First-principles data

BrCsF2 (Pnnm)
functional: PET-MAD-S 1.6 (machine-learned potential)
Voigt–Reuss–Hill shear modulus: 5.79 GPa
aggregate Young's modulus Y (VRH): 14.86 GPa
highest Γ-point phonon frequency of the simulation cell: 465.0 cm^-1
Poisson's ratio (Hill): 0.283
longitudinal wave velocity of the polycrystalline aggregate: 2.265 km s⁻¹
isotropic aggregate VS: 1.246 km s⁻¹

MgMn2P2 (P-3m1)
functional: PET-OMat-S (machine-learned potential)
Voigt–Reuss–Hill shear modulus: 21.73 GPa
aggregate Young's modulus Y (VRH): 60.74 GPa
stiffness matrix element C11: 147.4 GPa
stiffness matrix element C12: 118.4 GPa
stiffness matrix element C13: 57.32 GPa
stiffness matrix element C33: 143.1 GPa

C4SiTa2Ti (P2/m)
functional: PET-MAD-S 1.6 (machine-learned potential)
Voigt–Reuss–Hill shear modulus: 150.2 GPa
aggregate Young's modulus Y (VRH): 377.7 GPa
Poisson's ratio (Hill): 0.258
longitudinal wave velocity of the polycrystalline aggregate: 6.887 km s⁻¹
isotropic aggregate VS: 3.935 km s⁻¹
elastic-constant Debye temperature TD: 596.4 K

AuCuK2Te2 (P-6m2)
functional: MACE-MPA-0 (machine-learned potential)
Voigt–Reuss–Hill shear modulus: 14.19 GPa
aggregate Young's modulus Y (VRH): 35.79 GPa
stiffness matrix element C11: 79.97 GPa
stiffness matrix element C12: 37.39 GPa
stiffness matrix element C13: 5.18 GPa
stiffness matrix element C33: 23.84 GPa

AsB2In4N4P (Cm)
functional: PET-OMat-S (machine-learned potential)
Voigt–Reuss–Hill shear modulus: 52.65 GPa
aggregate Young's modulus Y (VRH): 136.8 GPa
Poisson's ratio (Hill): 0.299
longitudinal wave velocity of the polycrystalline aggregate: 5.546 km s⁻¹
isotropic aggregate VS: 2.968 km s⁻¹
elastic-constant Debye temperature TD: 401.2 K

Ag4Al2ScTi (P4/mmm)
functional: PET-OMat-S (machine-learned potential)
Voigt–Reuss–Hill shear modulus: 28.85 GPa
aggregate Young's modulus Y (VRH): 79.06 GPa
stiffness matrix element C11: 167.4 GPa
stiffness matrix element C12: 40.54 GPa
stiffness matrix element C13: 95.89 GPa
stiffness matrix element C33: 115.4 GPa

Zr3Pt3GeSi2 (Imm2)
functional: PET-OMat-S (machine-learned potential)
Voigt–Reuss–Hill shear modulus: 63.66 GPa
aggregate Young's modulus Y (VRH): 167.7 GPa
highest Γ-point phonon frequency of the simulation cell: 304.0 cm^-1
Poisson's ratio (Hill): 0.317
longitudinal wave velocity of the polycrystalline aggregate: 5.032 km s⁻¹
isotropic aggregate VS: 2.603 km s⁻¹

AlBGa2Sb4 (P3m1)
functional: PET-OMat-S (machine-learned potential)
Voigt–Reuss–Hill shear modulus: 29.88 GPa
aggregate Young's modulus Y (VRH): 75.20 GPa
stiffness matrix element C11: 89.93 GPa
stiffness matrix element C12: 32.93 GPa
stiffness matrix element C13: 26.20 GPa
stiffness matrix element C33: 117.8 GPa

Pt4ScYZn6 (Immm)
functional: MACE-MPA-0 (machine-learned potential)
Voigt–Reuss–Hill shear modulus: 48.91 GPa
aggregate Young's modulus Y (VRH): 129.1 GPa
highest Γ-point phonon frequency of the simulation cell: 233.7 cm^-1
mixing enthalpy with respect to P6/mmm ScPt2Zn3 and P6/mmm YPt2Zn3: 3.697 meV/atom
Poisson's ratio (Hill): 0.320
longitudinal wave velocity of the polycrystalline aggregate: 4.159 km s⁻¹

LaMgP2Pt2 (P-3m1)
functional: PET-OMat-S (machine-learned potential)
Voigt–Reuss–Hill shear modulus: 23.87 GPa
aggregate Young's modulus Y (VRH): 66.58 GPa
stiffness matrix element C11: 201.5 GPa
stiffness matrix element C12: 125.4 GPa
stiffness matrix element C13: 71.00 GPa
stiffness matrix element C33: 102.8 GPa

ordered CsMn2Se1.5S0.5 (Amm2)
functional: SevenNet-l3i5 (machine-learned potential)
remark: not the ground state; doubtful: it relaxed to a cell whose proportions differ from the given one's by over 8%
Voigt–Reuss–Hill shear modulus: 13.84 GPa
aggregate Young's modulus Y (VRH): 34.61 GPa
Poisson's ratio (Hill): 0.251
longitudinal wave velocity of the polycrystalline aggregate: 2.866 km s⁻¹
isotropic aggregate VS: 1.653 km s⁻¹
elastic-constant Debye temperature TD: 187.5 K

LiN3 (lithium azide) (R-3m)
functional: PET-OMat-S (machine-learned potential)
remark: doubtful: the cell is unstable against strain in DFT
Voigt–Reuss–Hill shear modulus: 15.61 GPa
aggregate Young's modulus Y (VRH): 40.43 GPa
stiffness matrix element C11: 45.99 GPa
stiffness matrix element C12: 13.74 GPa
stiffness matrix element C13: 15.01 GPa
stiffness matrix element C33: 155.0 GPa

Hf2S4Se2Ti (P-3m1)
functional: r²SCAN+rVV10
Voigt–Reuss–Hill shear modulus: 26.46 GPa
aggregate Young's modulus Y (VRH): 64.39 GPa
stiffness matrix element C11: 140.1 GPa
stiffness matrix element C12: 28.57 GPa
stiffness matrix element C13: 9.07 GPa

AgAu3Zn4 (R-3m)
functional: PET-OMat-S (machine-learned potential)
Voigt–Reuss–Hill shear modulus: 18.15 GPa
aggregate Young's modulus Y (VRH): 51.41 GPa
stiffness matrix element C11: 149.6 GPa
stiffness matrix element C12: 88.11 GPa
stiffness matrix element C13: 70.85 GPa
stiffness matrix element C33: 162.3 GPa

ordered NaCaAs0.75P0.25 (P-43m)
functional: PET-OMAD-S (machine-learned potential)
Voigt–Reuss–Hill shear modulus: 20.76 GPa
aggregate Young's modulus Y (VRH): 51.90 GPa
highest Γ-point phonon frequency of the simulation cell: 235.3 cm^-1
mixing enthalpy with respect to F-43m NaCaP and F-43m NaCaAs: 1.003 meV/atom
Poisson's ratio (Hill): 0.250
longitudinal wave velocity of the polycrystalline aggregate: 4.861 km s⁻¹

BaCu2NSi2 (I4/mmm)
functional: MACE-MPA-0 (machine-learned potential)
Voigt–Reuss–Hill shear modulus: 41.87 GPa
aggregate Young's modulus Y (VRH): 107.1 GPa
stiffness matrix element C11: 134.7 GPa
stiffness matrix element C12: 26.46 GPa
stiffness matrix element C13: 60.40 GPa
stiffness matrix element C33: 189.4 GPa

delafossite CuO2Y (R-3m)
functional: DFT-PBEsol
remark: doubtful: it relaxed to a cell whose proportions differ from the given one's by over 8%
Voigt–Reuss–Hill shear modulus: 35.09 GPa
aggregate Young's modulus Y (VRH): 96.42 GPa
stiffness matrix element C11: 189.2 GPa
stiffness matrix element C12: 68.42 GPa
stiffness matrix element C13: 94.66 GPa
stiffness matrix element C33: 288.4 GPa

As3H4SbSr4 (Cm)
functional: DFT-PBEsol
Voigt–Reuss–Hill shear modulus: 20.31 GPa
aggregate Young's modulus Y (VRH): 50.99 GPa
highest Γ-point phonon frequency of the simulation cell: 1862 cm^-1
mixing enthalpy with respect to P21/m SrAsH and P21/m SrSbH: 11.40 meV/atom
Poisson's ratio (Hill): 0.255
longitudinal wave velocity of the polycrystalline aggregate: 3.771 km s⁻¹

ordered Cd0.5Zn0.5Se0.25Te0.75 (P3m1)
functional: PET-OMat-S (machine-learned potential)
Voigt–Reuss–Hill shear modulus: 15.72 GPa
aggregate Young's modulus Y (VRH): 41.57 GPa
stiffness matrix element C11: 57.71 GPa
stiffness matrix element C12: 29.68 GPa
stiffness matrix element C13: 25.15 GPa
stiffness matrix element C33: 77.46 GPa

Ag2SnTe4Zn (I-42m)
functional: DFT-PBEsol
Voigt–Reuss–Hill shear modulus: 14.75 GPa
aggregate Young's modulus Y (VRH): 40.04 GPa
stiffness matrix element C11: 58.03 GPa
stiffness matrix element C12: 39.90 GPa
stiffness matrix element C13: 41.01 GPa
stiffness matrix element C33: 60.48 GPa

KLiTe (Pnma)
functional: PET-OMat-S (machine-learned potential)
Voigt–Reuss–Hill shear modulus: 12.84 GPa
aggregate Young's modulus Y (VRH): 31.43 GPa
Poisson's ratio (Hill): 0.224
longitudinal wave velocity of the polycrystalline aggregate: 3.332 km s⁻¹
isotropic aggregate VS: 1.987 km s⁻¹
elastic-constant Debye temperature TD: 211.8 K

ordered TiPtGe0.5Si0.5 (R3m)
functional: SevenNet-0 (machine-learned potential)
Voigt–Reuss–Hill shear modulus: 20.42 GPa
aggregate Young's modulus Y (VRH): 58.59 GPa
stiffness matrix element C11: 180.5 GPa
stiffness matrix element C12: 136.2 GPa
stiffness matrix element C13: 134.6 GPa
stiffness matrix element C33: 176.2 GPa

ordered Ga0.25Al0.75Sb0.25As0.75 (Pmm2)
functional: DFT-HSE06
Voigt–Reuss–Hill shear modulus: 41.66 GPa
aggregate Young's modulus Y (VRH): 104.1 GPa
highest Γ-point phonon frequency of the simulation cell: 375.6 cm^-1
mixing enthalpy with respect to Pmm2 GaAl3As4 and Pmm2 GaAl3Sb4: 13.44 meV/atom
Poisson's ratio (Hill): 0.249
Vickers hardness (empirical model): 6.290 GPa

Br2Cl4Rb2Sn (I4/mmm)
functional: PET-MAD-S 1.6+D3(BJ) (machine-learned potential)
Voigt–Reuss–Hill shear modulus: 8.78 GPa
aggregate Young's modulus Y (VRH): 22.39 GPa
stiffness matrix element C11: 28.33 GPa
stiffness matrix element C12: 6.48 GPa
stiffness matrix element C13: 13.83 GPa
stiffness matrix element C33: 24.97 GPa

In4C3 (R-3m)
functional: MACE-MPA-0 (machine-learned potential)
Voigt–Reuss–Hill shear modulus: 20.95 GPa
aggregate Young's modulus Y (VRH): 56.27 GPa
stiffness matrix element C11: 121.7 GPa
stiffness matrix element C12: 66.30 GPa
stiffness matrix element C13: 46.92 GPa
stiffness matrix element C33: 51.36 GPa

ordered CdIn1.5Al0.5O4 (R-3m)
functional: DFT-PBEsol
Voigt–Reuss–Hill shear modulus: 51.77 GPa
aggregate Young's modulus Y (VRH): 138.9 GPa
stiffness matrix element C11: 234.8 GPa
stiffness matrix element C12: 123.3 GPa
stiffness matrix element C13: 96.16 GPa

CaTa2O6 (calcium metatantalate) (C2/m)
functional: DFT-PBEsol
Voigt–Reuss–Hill shear modulus: 53.81 GPa
aggregate Young's modulus Y (VRH): 137.8 GPa
Poisson's ratio (Hill): 0.280
longitudinal wave velocity of the polycrystalline aggregate: 5.128 km s⁻¹
isotropic aggregate VS: 2.834 km s⁻¹

Al4In2SSe5 (Cm)
functional: PET-OMat-S+D3(BJ) (machine-learned potential)
Voigt–Reuss–Hill shear modulus: 14.24 GPa
aggregate Young's modulus Y (VRH): 35.67 GPa
highest Γ-point phonon frequency of the simulation cell: 435.7 cm^-1
mixing enthalpy with respect to C2/m InAl2S3 and C2/m InAl2Se3: -4.230 meV/atom
Poisson's ratio (Hill): 0.253

CuAg3Br4 (P-43m)
functional: PET-OMat-S (machine-learned potential)
Voigt–Reuss–Hill shear modulus: 5.15 GPa
aggregate Young's modulus Y (VRH): 14.66 GPa
highest Γ-point phonon frequency of the simulation cell: 140.1 cm^-1
mixing enthalpy with respect to F-43m CuBr and F-43m AgBr: 3.096 meV/atom
Poisson's ratio (Hill): 0.423
longitudinal wave velocity of the polycrystalline aggregate: 2.772 km s⁻¹

Ag2CdO4 (I41/a)
functional: DFT-PBEsol
Voigt–Reuss–Hill shear modulus: 43.44 GPa
aggregate Young's modulus Y (VRH): 116.2 GPa
stiffness matrix element C11: 179.5 GPa
stiffness matrix element C12: 84.69 GPa
stiffness matrix element C13: 86.69 GPa

InGa4P5 (Imm2)
functional: PET-OMat-S (machine-learned potential)
Voigt–Reuss–Hill shear modulus: 43.48 GPa
aggregate Young's modulus Y (VRH): 108.5 GPa
Poisson's ratio (Hill): 0.247
Vickers hardness (empirical model): 6.565 GPa
longitudinal wave velocity of the polycrystalline aggregate: 5.577 km s⁻¹
isotropic aggregate VS: 3.232 km s⁻¹

C4MoSiTi2 (P3m1)
functional: PET-OMat-S (machine-learned potential)
Voigt–Reuss–Hill shear modulus: 58.15 GPa
aggregate Young's modulus Y (VRH): 157.4 GPa
stiffness matrix element C11: 264.7 GPa
stiffness matrix element C12: 123.4 GPa
stiffness matrix element C13: 134.4 GPa
stiffness matrix element C33: 301.7 GPa